formula & symmetry & case & theory & remark & result & measured \\
\hline
tetragonal Sr$_2$HfSnO$_6$ & P4/m, #83 & - & PBE & - & elastic constant C13 92.09 GPa; elastic constant C33 308.5 GPa; elastic constant C44 90.13 GPa; Poisson's ratio (Hill average) 0.245; longitudinal speed of sound in a polycrystal 6.291 km/s; transverse speed of sound in a polycrystal 3.656 km/s & - \\
trigonal Al$_2$CS & P3m1, #156 & - & PBEsol & - & elastic constant C13 32.69 GPa; elastic constant C33 170.8 GPa; elastic constant C44 39.00 GPa; Poisson's ratio (Hill average) 0.246; longitudinal speed of sound in a polycrystal 8.146 km/s; transverse speed of sound in a polycrystal 4.729 km/s & - \\
trigonal HgMg$_2$S$_2$Se & P3m1, #156 & - & PBEsol & - & elastic constant C13 38.03 GPa; elastic constant C33 84.95 GPa; elastic constant C44 13.58 GPa & - \\
tetragonal Ta$_2$SiC & P4/mmm, #123 & - & r2SCAN & - & elastic constant C13 86.58 GPa; elastic constant C33 487.1 GPa; elastic constant C44 89.81 GPa; Poisson's ratio (Hill average) 0.259; longitudinal speed of sound in a polycrystal 5.742 km/s; transverse speed of sound in a polycrystal 3.276 km/s & - \\
rhombohedral PdAl & R-3m, #166 & with the lattice vectors of AuAl & PBEsol & - & elastic constant C13 62.26 GPa; elastic constant C33 209.6 GPa; elastic constant C44 37.83 GPa; Poisson's ratio (Hill average) 0.333; longitudinal speed of sound in a polycrystal 4.126 km/s; transverse speed of sound in a polycrystal 2.065 km/s & - \\
tetragonal HfZrSi$_2$S$_8$ & I-4m2, #119 & - & PBEsol & - & elastic constant C13 62.00 GPa; elastic constant C33 234.5 GPa; elastic constant C44 47.90 GPa; Poisson's ratio (Hill average) 0.294; longitudinal speed of sound in a polycrystal 6.193 km/s; transverse speed of sound in a polycrystal 3.348 km/s & - \\
tetragonal Mg$_2$Cd$_3$S$_4$Te & I-4m2, #119 & - & PBEsol & - & elastic constant C13 48.44 GPa; elastic constant C33 59.15 GPa; elastic constant C44 23.09 GPa; Poisson's ratio (Hill average) 0.365; longitudinal speed of sound in a polycrystal 4.280 km/s; transverse speed of sound in a polycrystal 1.976 km/s & - \\
trigonal Cs$_2$NaI$_3$ & P-3m1, #164 & - & PBEsol & - & elastic constant C13 10.18 GPa; elastic constant C33 19.53 GPa; elastic constant C44 9.25 GPa & - \\
trigonal Al$_3$P$_2$As & P3m1, #156 & - & PBE & - & elastic constant C13 38.79 GPa; elastic constant C33 154.2 GPa; elastic constant C44 39.34 GPa & - \\
delta-AuSn & - & - & r2SCAN & - & elastic constant C13 61.50 GPa; elastic constant C33 157.1 GPa; elastic constant C44 25.44 GPa; Poisson's ratio (Hill average) 0.378; longitudinal speed of sound in a polycrystal 3.196 km/s; transverse speed of sound in a polycrystal 1.417 km/s & Poisson's ratio 0.3 (δ, polycrystal, resonance) \\
AlB2-type YB2 & P6/mmm & - & PBEsol & - & elastic constant C13 86.58 GPa; elastic constant C33 350.5 GPa; elastic constant C44 171.9 GPa; Poisson's ratio (Hill average) 0.144; longitudinal speed of sound in a polycrystal 8.666 km/s; transverse speed of sound in a polycrystal 5.588 km/s & - \\
AgO & P42/mmc & - & r2SCAN & - & elastic constant C13 116.5 GPa; elastic constant C33 226.4 GPa; elastic constant C44 2.93 GPa; Poisson's ratio (Hill average) 0.466; longitudinal speed of sound in a polycrystal 4.298 km/s; transverse speed of sound in a polycrystal 1.081 km/s & - \\
tetragonal HfWC$_2$ & P4/mmm, #123 & - & PBEsol & - & elastic constant C13 116.2 GPa; elastic constant C33 754.4 GPa; elastic constant C44 182.4 GPa; Poisson's ratio (Hill average) 0.229; longitudinal speed of sound in a polycrystal 6.460 km/s; transverse speed of sound in a polycrystal 3.831 km/s & - \\
Mo2RuCo & P4/mmm & - & r2SCAN & - & elastic constant C13 220.4 GPa; elastic constant C33 426.8 GPa; elastic constant C44 152.3 GPa; Poisson's ratio (Hill average) 0.310; longitudinal speed of sound in a polycrystal 6.478 km/s; transverse speed of sound in a polycrystal 3.398 km/s & - \\
rhombohedral BaSnPCl & R3m, #160 & - & PBEsol & - & elastic constant C13 15.50 GPa; elastic constant C33 28.40 GPa; elastic constant C44 15.31 GPa & - \\
hexagonal WMoS$_2$Se$_2$ & P-6m2, #187 & - & GFN1-xTB (tight binding) & doubtful: it relaxed to a cell whose proportions differ from the given one's by over 8% & elastic constant C13 10.71 GPa; elastic constant C33 90.41 GPa; elastic constant C44 11.97 GPa & - \\
trigonal Zn$_6$SeS$_2$Te$_3$ & P31m, #157 & - & PBEsol & - & elastic constant C13 33.87 GPa; elastic constant C33 117.1 GPa; elastic constant C44 21.65 GPa; Poisson's ratio (Hill average) 0.304; longitudinal speed of sound in a polycrystal 4.205 km/s; transverse speed of sound in a polycrystal 2.232 km/s & - \\
trigonal ZnSiN$_2$ & P3m1, #156 & - & PBE & - & elastic constant C13 76.81 GPa; elastic constant C33 367.4 GPa; elastic constant C44 72.18 GPa & - \\
rhombohedral ordered InSe$_{0.5}$S$_{0.5}$ & R3m, #160 & - & PBE+D3 & - & elastic constant C13 14.00 GPa; elastic constant C33 34.56 GPa; elastic constant C44 10.56 GPa & - \\
tetragonal WSiC$_2$ & P-4m2, #115 & - & PBEsol & - & elastic constant C13 177.2 GPa; elastic constant C33 359.4 GPa; elastic constant C44 65.94 GPa; Drude plasma energy (mean over directions) 5.727 eV; Drude plasma energy (in the basal plane) 5.940 eV; Drude plasma energy (along c) 5.276 eV & - \\
tetragonal TiTaSi$_2$ & P4/mmm, #123 & - & PBEsol & - & elastic constant C13 44.55 GPa; elastic constant C33 357.8 GPa; elastic constant C44 17.28 GPa; Poisson's ratio (Hill average) 0.349; longitudinal speed of sound in a polycrystal 5.430 km/s; transverse speed of sound in a polycrystal 2.617 km/s & - \\
tetragonal CSi$_9$ & I-4, #82 & - & GFN1-xTB (tight binding) & - & elastic constant C13 79.32 GPa; elastic constant C33 156.0 GPa; elastic constant C44 69.95 GPa; Poisson's ratio (Hill average) 0.277; Vickers hardness (empirical estimate) 8.238 GPa; longitudinal speed of sound in a polycrystal 8.808 km/s & - \\
Ca3ZnO4 & P-6m2 & - & PBE & - & elastic constant C13 56.92 GPa; elastic constant C33 182.0 GPa; elastic constant C44 59.26 GPa; Poisson's ratio (Hill average) 0.349 & - \\
tetragonal Al$_3$As$_2$Sb & I-4m2, #119 & - & PBEsol & - & elastic constant C13 49.11 GPa; elastic constant C33 95.03 GPa; elastic constant C44 44.59 GPa; Poisson's ratio (Hill average) 0.272; Vickers hardness (empirical estimate) 5.276 GPa; longitudinal speed of sound in a polycrystal 5.340 km/s & - \\
tetragonal CuO & P4$_2$/mmc, #131 & - & PBE+D3(BJ) & - & elastic constant C13 131.2 GPa; elastic constant C33 352.9 GPa; elastic constant C44 7.79 GPa & - \\
hexagonal IrCu & P-6m2, #187 & - & PBEsol & - & elastic constant C13 157.3 GPa; elastic constant C33 395.3 GPa; elastic constant C44 61.55 GPa; Drude plasma energy (mean over directions) 6.081 eV; Drude plasma energy (in the basal plane) 6.759 eV; Drude plasma energy (along c) 4.423 eV & - \\
tetragonal Al$_3$PAs$_2$ & I-4m2, #119 & with the lattice vectors of Ga$_3$PAs$_2$ & LDA & - & elastic constant C13 61.36 GPa; elastic constant C33 121.3 GPa; elastic constant C44 58.28 GPa; Poisson's ratio (Hill average) 0.267; longitudinal speed of sound in a polycrystal 6.463 km/s; transverse speed of sound in a polycrystal 3.642 km/s & - \\
hexagonal LiZn$_2$ & P6/mmm, #191 & - & revPBE & - & elastic constant C13 13.24 GPa; elastic constant C33 97.36 GPa; elastic constant C44 14.46 GPa; Poisson's ratio (Hill average) 0.252; longitudinal speed of sound in a polycrystal 4.284 km/s; transverse speed of sound in a polycrystal 2.468 km/s & - \\
tetragonal ordered In₀.₂₅Ga₀.₂₅Al₀.₅Sb & P4̄m2 & - & r2SCAN & - & elastic constant C13 38.05 GPa; elastic constant C33 79.60 GPa; elastic constant C44 37.67 GPa; Poisson's ratio (Hill average) 0.259; Vickers hardness (empirical estimate) 4.518 GPa; longitudinal speed of sound in a polycrystal 4.325 km/s & - \\
hexagonal In$_2$GaAlO$_6$ & P-6m2, #187 & - & PBEsol+D3 & - & elastic constant C13 130.8 GPa; elastic constant C33 301.4 GPa; elastic constant C44 99.51 GPa; Poisson's ratio (Hill average) 0.313; longitudinal speed of sound in a polycrystal 6.859 km/s; transverse speed of sound in a polycrystal 3.581 km/s & - \\
Cd2AsH & P4/mmm & - & r2SCAN & - & elastic constant C13 44.27 GPa; elastic constant C33 110.5 GPa; elastic constant C44 13.23 GPa; Poisson's ratio (Hill average) 0.417 & - \\
Cd2BeSSe2 & I-4m2 & - & r2SCAN & - & elastic constant C13 53.15 GPa; elastic constant C33 94.40 GPa; elastic constant C44 29.26 GPa; Poisson's ratio (Hill average) 0.333; longitudinal speed of sound in a polycrystal 4.311 km/s; transverse speed of sound in a polycrystal 2.155 km/s & - \\